| Compound | Space group | Method | Result |
|---|---|---|---|
| MgCdO2 | R-3m | DFT-r2SCAN | density 6.27 g cm⁻³; E_compound − E_competing phases 59 meV atom⁻¹; atomization energy per atom 4.17 eV atom⁻¹ |
| Li2Sn2S3 | P-1 | r²SCAN+rVV10 | density 3.49 g cm⁻³; atomization energy per atom 3.65 eV atom⁻¹ |